First-principles data

[LDA+SOC] ReMoS₂Se₂ (Cm): DOS near E_F (about ±0.2 eV) = 0.422 states/eV per atom
[DFT-LDA] Sc-Mn-Au compound ScMnAu₄ (C2/m), (010)-oriented surface, film thickness 7.2 Å: DOS near E_F (about ±0.2 eV) = 0.595 states/eV per atom, degree of spin polarisation around E_F = -11.91 %, largest atomic spin magnetic moment = 3.954 μB
[DFT (PBE)] Mg-Ag-Cd compound Mg₄Ag₅Cd (P4/mmm), (110)-oriented surface, film thickness 4.8 Å: DOS near E_F (about ±0.2 eV) = 0.462 states/eV per atom
[optB88-vdW] 4Ha-niobium(IV) selenide, two-dimensional crystal, 5L: DOS near E_F (about ±0.2 eV) = 0.888 states/eV per atom
[PW91] B2 CdAg(110) surface, film thickness 9.4 Å (remark: doubtful): DOS near E_F (about ±0.2 eV) = 0.307 states/eV per atom
[DFT (PBE)] iron germanide (Fe₃Ge), slab cut parallel to the (111) plane, about 8 Å thick, with platinum in place of the outermost iron: DOS near E_F (about ±0.2 eV) = 0.651 states/eV per atom, degree of spin polarisation around E_F = -70.21 %, largest atomic spin magnetic moment = 2.286 μB
[r2SCAN meta-GGA] Sc-Ag compound ScAg₂ (I4/mmm): DOS near E_F (about ±0.2 eV) = 0.383 states/eV per atom, mean carrier speed at the Fermi energy = 5.389 10⁵ m/s
[DFT (PBE)] Al2Cu (Immm), (001) surface, 12.4 Å film: DOS near E_F (about ±0.2 eV) = 0.313 states/eV per atom
[DFT (PBE)] tantalum molybdenum selenide (TaMoSe₄) (Cm), two-dimensional crystal, 2L: DOS near E_F (about ±0.2 eV) = 0.581 states/eV per atom
[DFT (PBE)] W3Mo2 (C2/m), (100) surface, 13.0 Å film: DOS near E_F (about ±0.2 eV) = 0.746 states/eV per atom
[DFT-LDA] L21 SnTiRu₂ (remark: doubtful): DOS near E_F (about ±0.2 eV) = 0.176 states/eV per atom
[r2SCAN meta-GGA] hexagonal niobium disilicide: DOS near E_F (about ±0.2 eV) = 0.362 states/eV per atom
[r2SCAN meta-GGA] Pd-Au-Sn compound PdAuSn₂, slab cut parallel to the (101̄0) plane, ≈15-Å-thick layer: DOS near E_F (about ±0.2 eV) = 0.422 states/eV per atom
[r2SCAN+rVV10] Ru2CoNi (Pmmm): DOS near E_F (about ±0.2 eV) = 1.083 states/eV per atom, mean carrier speed at the Fermi energy = 3.846 10⁵ m/s, degree of spin polarisation around E_F = -8.69 %, largest atomic spin magnetic moment = 1.447 μB
[DFT (PBE)] Ta-W compound TaW (Cmmm), (010)-oriented surface, film thickness 9.3 Å: DOS near E_F (about ±0.2 eV) = 0.808 states/eV per atom
[DFT (PBEsol)] D019 YAl3 (P63/mmc): DOS near E_F (about ±0.2 eV) = 0.342 states/eV per atom
[DFT-LDA] Au-Be compound AuBe (P2₁3), (001)-oriented surface, film thickness 4.7 Å: DOS near E_F (about ±0.2 eV) = 0.381 states/eV per atom
[DFT-LDA] NbZr₂CN₂(010) surface (Imm2), film thickness 4.5 Å: DOS near E_F (about ±0.2 eV) = 0.433 states/eV per atom
[DFT-LDA] Sc2Bi2As3I3 (C2/m): DOS near E_F (about ±0.2 eV) = 0.182 states/eV per atom
[DFT (PBEsol)] titanium monosilicide(010) surface (Cmmm), film thickness 8.2 Å: DOS near E_F (about ±0.2 eV) = 0.882 states/eV per atom
[DFT (PBE)] ScIn3, (111) film, about 13 Å thick, with Ga for the outermost In: DOS near E_F (about ±0.2 eV) = 0.479 states/eV per atom
[DFT (PBEsol)] CoPdO₂ delafossite(112̄0) surface, film thickness 5.6 Å: DOS near E_F (about ±0.2 eV) = 0.665 states/eV per atom
[rev-vdW-DF2] tantalum niobium carbide (TaNbC) (P3m1), (112̄0)-oriented surface, film thickness 4.7 Å: DOS near E_F (about ±0.2 eV) = 0.877 states/eV per atom
[DFT (PBE)] rhombohedral Sb (R-3m) (remark: doubtful): DOS near E_F (about ±0.2 eV) = 0.065 states/eV per atom
[vdW-DF-C09] Ag-In compound AgIn (C2/m), (100)-oriented surface, film thickness 7.3 Å (remark: doubtful): DOS near E_F (about ±0.2 eV) = 0.432 states/eV per atom
[r2SCAN meta-GGA] Al3NPSb (Cm): DOS near E_F (about ±0.2 eV) = 0.131 states/eV per atom
[DFT (PBE)] W-Ag compound W₃Ag (Cmmm), (010)-oriented surface, film thickness 6.6 Å: DOS near E_F (about ±0.2 eV) = 0.875 states/eV per atom
[DFT-LDA] B2 FeAl(110) surface, film thickness 8.0 Å: DOS near E_F (about ±0.2 eV) = 1.097 states/eV per atom, degree of spin polarisation around E_F = -60.56 %, largest atomic spin magnetic moment = 1.761 μB
[DFT (PBE)] Ni2AuSn (Fm-3m), (110) surface, 8.6 Å film: DOS near E_F (about ±0.2 eV) = 0.630 states/eV per atom
[DFT (PBEsol)] Tl-Bi compound TlBi₂ (P6/mmm): DOS near E_F (about ±0.2 eV) = 0.491 states/eV per atom, mean carrier speed at the Fermi energy = 10.22 10⁵ m/s
[DFT (PBEsol)] lithium iron arsenide(100) surface (P4/nmm), film thickness 3.8 Å: DOS near E_F (about ±0.2 eV) = 0.547 states/eV per atom, degree of spin polarisation around E_F = 4.28 %, largest atomic spin magnetic moment = 2.113 μB
[DFT (PBEsol)] AlAs, (001) film, about 8 Å thick, with Ga for the outermost Al: DOS near E_F (about ±0.2 eV) = 0.442 states/eV per atom